Computed values

| Crystal | Symmetry | Functional | Result | measured |
|---|---|---|---|---|
| tetragonal BaCu2S2 | - | r2SCAN shifted to the HSE06 gap | index of refraction at 589 nm for light polarized perpendicular to the c-axis 2.75; real part of the refractive index for E ∥ c at 589 nm 3.11 | - |
| Rb2LiBS3 | C2, no. 5 | r2SCAN+rVV10 shifted to the HSE06 gap | refractive index n at 47° from [100] (λ = 589 nm) 1.82; nb(589 nm) 1.98; n(589 nm) at 31° from c 2.01 | - |
| Ba3PuZr2O9 | P-3m1, no. 164 | r2SCAN shifted to the HSE06 gap | index of refraction at 589 nm for light polarized perpendicular to the c-axis 1.99; real part of the refractive index for E ∥ c at 589 nm 2.01 | - |
| Cu2ZnSnS4 | I-4 | r2SCAN shifted to the HSE06 gap | index of refraction at 589 nm for light polarized perpendicular to the c-axis 3.17; real part of the refractive index for E ∥ c at 589 nm 3.07 | refractive index 2.812 (at 619.9 nm, 300 K, spectroscopic ellipsometry), refractive index 2.715 (at 400 nm, 300 K, spectroscopic ellipsometry) |